First-principles data

GeSi₂N₄ (space group R-3, no. 148)
functional: r2SCAN
density: 3.99 g/cm3
signed distance to the hull of all other phases (positive above): -4 meV/atom
cohesive energy of the solid: 5.54 eV/atom